First-principles data

## trigonal LaY2Bi3 (space group P-3m1)
r2SCAN+rVV10 results
plasma frequency: 1.81 eV
rms Fermi velocity: 6.10 ×10⁵ m/s
resistivity times mean free path: 93.0 ×10⁻¹⁶ Ω m²
lowest plasma frequency: 1.80 eV
highest plasma frequency: 1.82 eV
resistivity times mean free path along best axis: 92.7 ×10⁻¹⁶ Ω m²

## rhombohedral Bi2Se2S (space group R3m)
HSE06+SOC results
electron mass in the lightest direction: 0.13 m_e
electron mass in the heaviest direction: 0.66 m_e
electron density of states mass: 0.21 m_e
effective density of conduction states at 300 K: 2.4e+18 per cm³
hole mass: 0.46 m_e
hole mass in the lightest direction: 0.37 m_e

## orthorhombic La2RhAuCd4 (space group Amm2)
r²SCAN results
mean Bader charge (La): 1.44 e
mean Bader charge (Rh): -1.00 e
mean Bader charge (Au): -1.15 e
mean Bader charge (Cd): -0.18 e

## orthorhombic Pd3Ag2Zn (space group Cmmm)
r²SCAN results
bulk modulus: 142 GPa

## orthorhombic ordered LaTe0.75S0.25 (space group Cmmm)
r2SCAN+rVV10 results
resistivity times mean free path along worst axis: 58.4 ×10⁻¹⁶ Ω m²

## tetragonal Ba2CdSi2O7 (space group P-421m)
r2SCAN shifted to the HSE06 gap results
refractive index at long wavelengths: 1.69
electronic permittivity: 2.86
refractive index at 589 nm: 1.71
birefringence at long wavelengths: 0.004
birefringence at 589 nm: 0.006
Abbe number: 54

## C6H7N5O4S (space group P-1)
r2SCAN+rVV10 results
electrons per atom (filled shells, C 2p): 2.7
band centre from the valence band top (filled shells, C 2p): -4.67 eV
electrons per atom (filled shells, H 1s): 0.6
band centre from the valence band top (filled shells, H 1s): -6.26 eV
electrons per atom (filled shells, O 2p): 4.9
band centre from the valence band top (filled shells, O 2p): -2.66 eV

## K4La3CeTe8 (space group R-3m)
r2SCAN+rVV10 results
mean Bader charge (K): 0.80 e
mean Bader charge (La): 1.76 e
mean Bader charge (Ce): 1.72 e
mean Bader charge (Te): -1.28 e

## triclinic C8H14N4O4 (space group P-1)
r2SCAN+rVV10 results
mean Bader charge (C): 0.71 e
mean Bader charge (H): 0.34 e
mean Bader charge (O): -1.28 e
mean Bader charge (N): -1.35 e

## orthorhombic V2CrSi (space group Ama2)
r²SCAN results
reflectance (450 nm): 61 %
reflectance (550 nm): 61 %
reflectance (633 nm): 62 %
reflectance (650 nm): 62 %

## tetragonal Ba2Rh4BiSb3 (space group P-4m2)
r²SCAN results
mean Bader charge (Ba): 1.27 e
mean Bader charge (Rh): -0.68 e
mean Bader charge (Bi): 0.15 e
mean Bader charge (Sb): 0.01 e

## rhombohedral Ba7Rh(BO3)6 (space group R-3)
r²SCAN results
net moment: 0.03 μB per atom